DFT (LDA) gives In2PAs [P-4m2, #115] (+1.5% uniaxial strain along [001]) an E_strain of 0.994 meV per atom and a uniaxial normal stress (compression negative) of 0.830 GPa.
PET-OMat-S (machine-learned potential) gives matlockite-type BaFBr [P4/nmm, #129] (-1.2% uniaxial strain along [110]) an E_strain of 0.583 meV per atom and a uniaxial normal stress (compression negative) of -0.587 GPa.
PET-OMat-S (machine-learned potential) gives Sr2ZrTiO6 [I4/m, #87] (+1.5% biaxial strain in the (110) plane) an E_strain of 6.056 meV per atom and a direction-averaged in-plane stress σip (positive for tension) of 4.779 GPa.
PBE+D3(BJ) predicts that Cd4Te3Se [P-43m, #215] (+3% biaxial strain in the (111) plane) has an E_strain of 12.02 meV per atom and a direction-averaged in-plane stress σip (positive for tension) of 1.898 GPa.
DFT-r2SCAN predicts that Si6Ge5C [Cm, #8] (+3.6% shear strain between [001] and [010]) has an E_strain of 6.002 meV per atom and a shearing stress (τ) of 2.811 GPa.
PET-MAD-S 1.6 (machine-learned potential) predicts that Ga2PSb [P-4m2] (+0.5% biaxial strain in the (001) plane) has an E_strain of 0.379 meV per atom and a direction-averaged in-plane stress σip (positive for tension) of 0.497 GPa.
DFT-PBEsol predicts that Al2SnO5 [Cmcm, #63] (+1.6% biaxial strain in the (001) plane) has an E_strain of 4.942 meV per atom and a direction-averaged in-plane stress σip (positive for tension) of 4.528 GPa.
GFN1-xTB (tight binding) gives a 2D form of tungsten(IV) sulfide (WS2) (+1% biaxial strain in its plane) an E_strain of 2.533 meV per atom and a mean normal membrane stress (tension positive) of 1.339 N/m.
DFT-r2SCAN gives zinc-blende ZnS [F-43m, #216] (+1% biaxial strain in the (111) plane) an E_strain of 1.762 meV per atom and a direction-averaged in-plane stress σip (positive for tension) of 1.557 GPa.
DFT-PBE gives HfTi3O8 [Immm, #71] (+2% uniaxial strain along [010]) an E_strain of 4.863 meV per atom and a uniaxial normal stress (compression negative) of 7.017 GPa.
MACE-MPA-0 (machine-learned potential) predicts that Ba2ScTaO6 [Pmm2, #25] (-3% uniaxial strain along [100]) has an E_strain of 10.76 meV per atom and a uniaxial normal stress (compression negative) of -8.080 GPa.
PET-OMat-S (machine-learned potential) gives Hf2WTiO8 [Cmm2] (-1.2% uniaxial strain along [001]) an E_strain of 1.652 meV per atom and a uniaxial normal stress (compression negative) of -3.659 GPa.